Within HSE06 + spin-orbit coupling, Sb substituting for Si in plane 3 (site 1, 4 Si neighbors) at the a-Ti₀.₅₀Si₀.₅₀/Si interface, sample 17 is found to have a segregation energy relative to the bulk of -0.45 eV and an electron Schottky barrier shift ΔφBn of -0.428 eV.